Computed values

compound  system  method  remark  harmonic frequency [cm^-1]
otherwise H-saturated Si(110) surface  band of the Si-H stretch of SiH bonded to three Si (one mode per cell) at the reacting site after the step NH3(g) → NH2* + H* (at two bonded surface atoms (bare Si and bare Si)), A_cell = 1.3 nm²  rev-vdW-DF2  the product may have lower forms  2071